Simulation summary

gaseous Ru(allyl)Cl(CO)2⁺, doublet, cation of: (allyl)dicarbonylchlororuthenium | ωB97X-D3(BJ) | zero-point energy 2.456 eV
reaction Ru(hfac)* + O* → Ru(CF3C(O)CC(CF3)O)* + OH* on Ru(0001), hfac: hexafluoroacetylacetonate | rev-vdW-DF2 (remark: this method missed its lab check; the barrier may be far too high, as the path may not begin at the reactant's lowest pose) | activation barrier from the separately adsorbed reactants 1.51 eV
bare Pt(111) surface, one impact of a neutral 6.8 eV Xe atom, angle to normal: 45°, impact parameters: 0.97 Å and 1.34 Å (two top-layer Pt atoms), slab temperature: 0 K | r2SCAN molecular dynamics (remark: one trajectory, not a mean) | greatest depth of the Xe (below the host's highest atom, negative above it) -1.80 Å | closest approach of the projectile to any Pt atom 2.22 Å | greatest recoil energy of any of the slab's Pt atoms 1.23 eV
interstitial N at the (211) TB in C11b-type WSi2, most favorable segregation site, 1 solute per 0.85 nm² | DFT-r2SCAN | shortest N-Si distance from the solute 1.75 Å | shortest N-W distance from the solute 2.03 Å | Bader charge of the N solute -2.36 e | Voronoi volume of the N solute 9.3 Å³
planar-constrained layered hexagonal phase of GaN with 4.17% of the cations replaced by Be and 4.17% of the anions by O, no applied stress, one SQS realization with cell contents Ga46Be2N46O2 | HSE06 on r2SCAN+rVV10 geometries (remark: this method missed its lab check) | theoretical band gap (counting any defect levels) 2.74 eV
non-crystalline In-Zn oxide of metal composition In:Zn = 5:1, 11 non-hydroxyl O atoms (those within 4 Å of the defect) at interstitial H (charge +1; as a hydroxyl; nearest metals Zn at 2.6 Å, In at 2.7 Å, Zn at 2.8 Å, In at 2.9 Å and In at 3.2 Å) | DFT-r2SCAN (remark: not checked against measurements; a learned potential made the glass; without the cell's charged background, about 0.2 eV higher per unit of positive charge) | mean initial-state O 1s binding-energy shift (relative to the same atoms without the defect) 0.12 eV
α-cristobalite SiO2(101) surface with 4.9 single silanol groups/nm², reaction O-H* + GeMe4 → O-GeMe3* + CH4 (first ligand exchange), lateral cell size 1.63 nm² | r2SCAN+rVV10 (remark: this method missed its lab check on barriers) | activation barrier (from the adsorbed state) 1.58 eV | transition-state energy (relative to the separated reactants) 1.13 eV | reverse barrier (from the adsorbed products) 2.47 eV | overall barrier (largest rise from any state to a later one, desorption included) 1.58 eV
otherwise H-terminated 4H-SiC(0001), reaction SiH3* + H* → SiH2* + H2(g) (elimination from an adsorbed fragment; the group's H leaves with the other site's H, and its Si atom bonds to that site) at two neighbouring top atoms (Si-SiH3 and Si-H), lateral cell size 0.98 nm² | transition-state theory on HSE06-D3(BJ)//r2SCAN+rVV10 with a CCSD(T) cluster correction (remark: not checked against measurements) | log10 of the rate constant of crossing the barrier in s⁻¹ (1100 °C) 0.6 | log10 of the rate constant of crossing the barrier in s⁻¹ (1350 °C) 2.5 | log10 of the rate constant of crossing the barrier in s⁻¹ (1600 °C) 3.9
otherwise H-covered Si(001)-2×1, with its top layer of Ge, reaction SnH2* → Sn* + H2(g) (elimination from an adsorbed fragment; the group's H leaves with one of its own H atoms) bridging neighbouring atoms of two dimers in one row (Ge and Ge), 2.36 nm² cell | r2SCAN+rVV10 | H-H distance at the transition state (a bond that the reaction forms) 1.39 Å | Sn-H distance at the transition state (a bond that the reaction breaks, shorter of two) 1.78 Å | Sn-H distance at the transition state (a bond that the reaction breaks, longer of two) 1.92 Å | lower bound on the transition state's imaginary frequency 1223 cm-1
[Al(HSO4)(H2O)5]²⁺(aq), octahedral, singlet, ligand bound by 1 sulfuryl O, protonated at sulfuryl O; ligand, in any protonation state: sulfate | B3LYP-D4/C-PCM with no outer waters | bond length from Al to the ligand's sulfuryl O 1.873 Å | shortest bond length from Al to water 1.896 Å | longest bond length from Al to water 1.945 Å
S at the Σ11 (113)[1-10] STGB in bcc Mo, Γ = 1/0.99 atoms/nm² | DFT-r2SCAN (remark: this method missed its lab check) | segregation energy from a substitutional site in bulk Mo (negative if bound) (most stable site) -2.78 eV
single Ru adatom on 1 ML pseudomorphic Au/W(110) | transition-state theory on PBEsol with r2SCAN+rVV10's prefactor (remark: not checked against measurements; the added element's arrangement is assumed; the prefactor is assumed, and may be tenfold off) | rate per path of exchange with a surface atom (25 °C) 6.3 s⁻¹ | rate per path of exchange with a surface atom (100 °C) 1300 s⁻¹ | rate per path of exchange with a surface atom (250 °C) 620000 s⁻¹ | rate per path of exchange with a surface atom (400 °C) 1.8e+07 s⁻¹